Simulation summary

SnReS3Se (P3m1, no. 156); rev-vdW-DF2; near-Fermi-level density of states (DOS, window half-width ≈ 0.2 eV): 0.429 states/eV per atom
PtPd2NiSi4 (P4mm); MACE-MPA-0 (machine-learned potential); atomic volume: 13.7 Å³ per atom
cesium lead oxide Cs2PbO3 (Cmcm, no. 63), under biaxial strain of +1% in the (001) plane; GGA-PBEsol (remark: doubtful); hole effective mass (harmonic mean over directions): 2.595 m0
Ga2NP (Amm2); rVV10; E_f: 0.10 eV/atom
MgO (magnesium oxide), +3% strain along [111], no Poisson relaxation; rSCAN; hole effective mass (harmonic mean over directions): 0.871 m0
Tl2MnSiO5 (P4/nmm); PBE+U; E_f: -1.90 eV/atom
K4CuAgP2 (C2/m), +1.5% biaxial strain in the (100) plane; GGA-PBEsol; maximum distance from K to its first-shell neighbors: 4.030 Å; lattice strain Δd/d0 of the (100) planes: -1.065 %
Ti2SiGe (Pmmm, no. 47); GGA-PBEsol; wavenumber of the lowest-lying optical phonon at the Brillouin zone centre (negative if imaginary): 90.67 cm-1
indium aluminum antimonide InAlSb2 (P-4m2, no. 115), -2.25% equibiaxial strain in (001), other strain components zero; PET-MAD-S 1.6 (machine-learned potential) (remark: without LO-TO splitting); highest phonon wavenumber at q = 0 (without LO–TO splitting): 324 cm-1
palladium nickel silicide PdNi3Si4 (Pm, no. 6), under uniaxial strain of +1% in the [001] direction; GFN1-xTB (tight binding) (remark: doubtful: it relaxed to a cell whose proportions differ from the given one's by over 8%); atomic volume: 14.4 Å³ per atom
Hf4CNS2 (P-31m, no. 162); GGA-PBE (remark: doubtful); near-Fermi-level density of states (DOS, window half-width ≈ 0.4 eV): 0.325 states/eV per atom
cubic lanthanum ferrite, at a pressure of 5 GPa; GGA-PBE (remark: doubtful: the k-mesh, or the interpolation on it, may be too coarse); unit-cell parameter a: 3.836 Å; density ρ: 7.143 g/cc; mean nearest-neighbour (NN) spacing: 2.077 Å; minimum first-shell coordination distance d_min of O: 1.918 Å; maximum distance from O to its first-shell neighbors: 1.918 Å; dilatation ΔV/V: -3.398 %; vs experiment: LaFeO3 (perovskite, Pnma) at ambient pressure: density = 6.631 g/cm³ (from unit-cell volume)
W2AuAl5 intermetallic (P4/mmm, no. 123); EAM (force field) (remark: without LO-TO splitting); highest phonon wavenumber at q = 0 (without LO–TO splitting): 269 cm-1
cubic SRO; HSEsol; net magnetization: 0.43 μ_B/atom; vs experiment: SrRuO3 (Pnma): saturation moment per atom = 0.32 μB
RhCo intermetallic (R-3m, no. 166), under biaxial strain of -2% in the (11-20) plane; GGA-PBEsol; atomic volume: 11.8 Å³ per atom
LuPb2AsSe6 (P4/mmm, no. 123); r2SCAN meta-GGA; E_f: -0.40 eV/atom
CsLuC2O6 (C2/c), -2% uniaxial strain along [100]; r2SCAN meta-GGA; unit-cell parameter a: 8.824 Å; length of lattice vector b: 9.899 Å; c-axis length: 7.445 Å; density ρ: 4.709 g/cc; mean nearest-neighbour (NN) spacing: 1.548 Å; minimum first-shell coordination distance d_min of O: 1.286 Å
CsBa2PBr2 (P-6m2, no. 187); PBE0; computed bandgap energy: 2.48 eV
MgGeNP (P3m1, no. 156); r2SCAN meta-GGA; CBM effective mass: 0.32 m0
Rb2NbCl6 (Fm-3m); PET-OMAD-S (machine-learned potential) (remark: without LO-TO splitting); highest phonon wavenumber at q = 0 (without LO–TO splitting): 327 cm-1
magnesium antimonide Mg2Sb (I4/mmm, no. 139); r2SCAN meta-GGA (remark: doubtful: it includes the strain energy of another functional's geometry); E_f: -0.35 eV/atom
epsilon-Ag3Sn (Pmmn, no. 59), under biaxial strain of -1.2% in the (001) plane; GGA-PBEsol (remark: doubtful); E(ε) − E(0): 2.068 meV atom⁻¹
lanthanum yttrium copper antimonide LaYCu2Sb4 (P4mm, no. 99); GGA-PBEsol; atomic volume: 23.0 Å³ per atom
ZnSiSb2 (P3m1); GGA-PBE (remark: without LO-TO splitting); highest phonon wavenumber at q = 0 (without LO–TO splitting): 340 cm-1